Simulation summary

- Zr3TaSe8 (space group C2/m), sheet, 2 layers: r2SCAN+D3(BJ) near-Fermi-level density of states (DOS, window half-width ≈ 0.2 eV) 0.304 states/eV per atom